Calculated properties

[r2SCAN on HSE06 geometries] 4H-SiC, interstitial titanium atom, 4H host, spin-1 center in the +2 charge state, close to C_3v symmetry: net spin on all the C atoms = 0.55 electrons, net spin on all the Si atoms = 0.36 electrons, net spin on all the Ti atoms = 1.09 electrons